{"compound": "MoCs2OCl5", "space_group": "I4mm, No. 107", "system": "oxygen-site sulfur (S_{O}), 1 in 4", "method": "DFT-PBEsol", "net spin magnetic moment per cell [μ_B]": 4, "maximum site-projected spin moment [μ_B]": 0.682}
{"compound": "CdAg2P2S6", "system": "neutral phosphorus on the sulfur site (P_{S}) in a sheet, 33-atom cell", "method": "PBEsol+SOC", "net spin magnetic moment per cell [μ_B]": 1, "maximum site-projected spin moment [μ_B]": 0.280, "maximum absolute local orbital moment [μ_B]": 0.005}
{"compound": "Sn2CdMg3O8", "space_group": "C2/m, No. 12", "system": "tin-site aluminum (Al_{Sn}), 1 in 4", "method": "DFT (LDA)", "remark": "doubtful: the moment doesn't fit the electron count, so bands are partly filled on this k-mesh", "net spin magnetic moment per cell [μ_B]": 0.838, "maximum site-projected spin moment [μ_B]": 0.143}
{"compound": "breyite (CaSiO3)", "space_group": "P-1", "system": "Bi substituting for Si (site 1 of 3), 1 in 6", "method": "MVS", "net spin magnetic moment per cell [μ_B]": 1, "maximum site-projected spin moment [μ_B]": 0.239}
{"compound": "CdCu2SiS2Se2", "space_group": "C2, No. 5", "system": "cadmium-site gallium (Ga_{Cd}), 1 in 4", "method": "DD-r²SCANH", "remark": "doubtful", "net spin magnetic moment per cell [μ_B]": 0.500, "maximum site-projected spin moment [μ_B]": 0.139}
{"compound": "Sn5Ge5Si2", "space_group": "P3m1, No. 156", "system": "germanium-site aluminum (Al_{Ge}) (site 1 of 5), 1 in 15", "method": "DFT-r2SCAN", "remark": "doubtful", "net spin magnetic moment per cell [μ_B]": 0.342, "maximum site-projected spin moment [μ_B]": 0.018}
{"compound": "ZrV2MnO6", "space_group": "R3, No. 146", "system": "vanadium-site cadmium (Cd_{V}) (site 1 of 2), 1 in 8", "method": "DFT-PBEsol", "net spin magnetic moment per cell [μ_B]": 7, "maximum site-projected spin moment [μ_B]": 4.048}
{"compound": "NiLaO3", "space_group": "Imma, No. 74", "system": "neutral lithium interstitial (Li_{i}), 40-atom cell", "method": "HISS", "net spin magnetic moment per cell [μ_B]": 9, "maximum site-projected spin moment [μ_B]": 1.421}